Calculated properties

According to HSE06, BiAcK2Se4 (P2/m, #10) has a computed bandgap energy of 2.3 eV.

At the LAK level, Sn2Cd2STe3 (P4mm, #99) shows a computed bandgap energy of 0.0 eV.

According to HSE06, anatase HfO2 (I41/amd) has a computed bandgap energy of 6.1 eV. In experiments on HfO2 (phase not stated), the band gap is 5.8 eV.

At the HSE06@PBE level, a sheet of SnGeS3 shows a computed bandgap energy of 2.9 eV.

According to r2SCAN0, Ag6Si2O7 (P2/c, #13) (remark: doubtful: the cell may not be fully relaxed) has a computed bandgap energy of 2.4 eV.

At the PBEsol+DMFT level, HgMnF2 (C2/m, #12) shows a computed bandgap energy of 1.0 eV.

At the r2SCAN level, Ga2In2GeO8 (C2/m, #12) (-3% equibiaxial strain in (001)) shows a computed bandgap energy of 2.5 eV.

According to WC, TiTaNiGa5 (P4/mmm) has a computed bandgap energy of 0.0 eV.

According to PBEsol, Ga3Ge2 (R-3m, #166) has a computed bandgap energy of 0.0 eV.

At the HSE06 level, MoNb2HfC4 (C2/m, #12) (+0.75% uniaxial deformation along [001]) shows a computed bandgap energy of 0.0 eV.

At the M06 level, CoCuS2 (P6_3/mmc, #194) shows a computed bandgap energy of 1.9 eV.

At the HSE06 level, Hg2PbTe3 (P-3m1, #164) (external pressure of 2 GPa) shows a computed bandgap energy of 0.0 eV.

At the r2SCAN level, MoCo6Nb (P4/mmm, #123) shows a computed bandgap energy of 0.0 eV.

According to PBEsol, Sn2IrCa (Cmcm, #63) (applied [010]–[001] shear of +4.5%) has a computed bandgap energy of 0.0 eV.

At the PBEsol level, MgCa5Te5S (Cm, #8) (-1.5% equibiaxial strain in (100)) shows a computed bandgap energy of 1.3 eV.

According to evGW@r2SCAN, wolframite-type NbInO4 has a computed bandgap energy of 5.4 eV.

At the MN12-SX level, CuAgCs2Br6 (I4/mmm, #139) (biaxially strained by +3% in the (001) plane, cell otherwise fixed) shows a computed bandgap energy of 0.7 eV.

At the PBEsol+DMFT level, Ni2Co3RuTa2 (Cmmm, #65) shows a computed bandgap energy of 0.0 eV.

According to PBEsol+DMFT, NiPt2Fe (I4/mmm, #139) has a computed bandgap energy of 0.0 eV.

At the HSE06+D3(BJ) level, HI3 (P2_1/m, #11) shows a computed bandgap energy of 1.3 eV.

According to BLYP, NaBaTiBiO6 (F-43m) (+1% biaxial strain in the (001) plane) has a computed bandgap energy of 0.7 eV.

According to HSE06, Pd2Hf2SiGe3 (Amm2, #38) has a computed bandgap energy of 0.0 eV.

At the HSE12s level, Al5Pt2Ti (P2/m, #10) shows a computed bandgap energy of 0.0 eV.

According to PBEsol+DMFT, AgNi4Pd (F-43m, #216) has a computed bandgap energy of 0.0 eV.